Simulation summary

At the PET-OMat-S (machine-learned potential) level, cubic antiperovskite Ca3GeO ([001] axis strained uniaxially by -0.75%) shows an energy relative to the unstrained cell of 0.452 meV/atom and a uniaxial stress, positive in tension of -0.888 GPa. According to PET-OMat-S (machine-learned potential), Co6Sc3TiZr2 (Cmmm, #65) (-1.2% isotropic strain within the (001) plane) has an energy relative to the unstrained cell of 2.912 meV/atom and a mean in-plane stress, positive in tension of -2.507 GPa. At the DFT (r2SCAN) level, Ag2GeHgTe4 (I-4, #82) (under biaxial strain of +1.5% in the (001) plane, other dimensions fixed) shows an energy relative to the unstrained cell of 3.968 meV/atom and a mean in-plane stress, positive in tension of 1.260 GPa. According to DFT (r2SCAN), lead sesquioxide (P21/c, #14) ([100] axis strained uniaxially by +3%) has an energy relative to the unstrained cell of 4.788 meV/atom and a uniaxial stress, positive in tension of 3.231 GPa. According to DFT-LDA, Ba3O8Sb2 (R-3m, #166) (-2.4% isotropic strain within the (0001) plane) has an energy relative to the unstrained cell of 7.489 meV/atom and a mean in-plane stress, positive in tension of -2.923 GPa. At the WC level, Ge3PbSi3Sn (Pm, #6) (under biaxial strain of +1.6% in the (001) plane, other dimensions fixed) shows an energy relative to the unstrained cell of 5.468 meV/atom and a mean in-plane stress, positive in tension of 2.150 GPa. According to DFT (r2SCAN), chalcopyrite magnesium germanium phosphide (+1% isotropic strain within the (100) plane) has an energy relative to the unstrained cell of 1.412 meV/atom and a mean in-plane stress, positive in tension of 1.016 GPa. According to MS-B86bl, magnesium aluminate spinel (Fd-3m, #227) (-1.6% isotropic strain within the (111) plane) has an energy relative to the unstrained cell of 7.113 meV/atom and a mean in-plane stress, positive in tension of -7.216 GPa.